PBE+D3(BJ) gives a freestanding sheet of trigonal ordered PtSe0.25S1.75 in P3m1, No. 156 (1 layer) an average nearest-neighbor distance of 2.398 angstrom, a thickness t measured between outermost atomic centres of 2.682 angstrom and an a of 7.111 angstrom. DFT-PBEsol predicts that neutral Si on the Ge site in rhombohedral Si2CGe in R3m, No. 160 (28-atom cell) has a mean density of states in a window of roughly ±0.4 eV centred on EF of 0.213 states/eV per atom. optB86b-vdW predicts that the (100) facet of monoclinic cobalt monogermanide in C2/m, No. 12 (11.6 Å film) has a work function of 4.65 eV. PET-OMAD-S (machine-learned potential) gives the (11-20) facet of hexagonal AgCu2Sn in P-6m2, No. 187 (4.1 Å film) a specific surface energy of 0.99 J/m². DFT (r2SCAN) gives monoclinic LaAlTa2O8 in Cm, No. 8 an average nearest-neighbor distance around Ta (CN = 5) of 1.956 angstrom. PW91 predicts that alpha-quartz SiO2 in P3221 has a calculated largest gap near EF of 5.982 eV and a calculated energy separation between the highest filled and lowest empty states of 5.982 eV. As measured, SiO2 (P3221) has a band gap of 9.0 eV (quartz, approximate). DFT-PBEsol gives a neutral C vacancy (next to 4 Si) in SiGeC2 in P-4m2 (32-atom cell, from the pure elements) a defect formation energy of 4.16 eV. optB86b-vdW predicts that tetragonal tungsten digermanide (WGe2) in I4/mmm, No. 139 has a mean density of states in a window of roughly ±0.2 eV centred on EF of 0.296 states/eV per atom and an average Fermi velocity of 4.596 10⁵ m/s.